Computed values

- CN adsorbed on Si-terminated IrSi(011) (axes b < a < c) precovered with 15.3 Si per nm², 1.57 nm² cell: rev-vdW-DF2 (remark: this method missed its lab check on clean surfaces; the layer is metastable) formation energy (gas-phase references: CH4, NH3, H2) 2.19 eV, weakening of adsorption relative to the clean surface (positive if weaker) -0.17 eV